Formula & Space group & Case & Functional & Remark & Orientationally averaged effective hole mass (harmonic average) [mₑ] \\
\hline
monoclinic Ca4SnGeTe6 & C2/m & - & DFT-LDA & - & 0.298 \\
C22H14N2O2S & C2/c & +1.6% biaxial strain in the (100) plane, other dimensions held & rVV10 & doubtful & 6.807 \\